Calculated properties

evGW@r²SCAN run on hexagonal SnZnO2 [No. 186] finished: computed energy band gap = 1.92 eV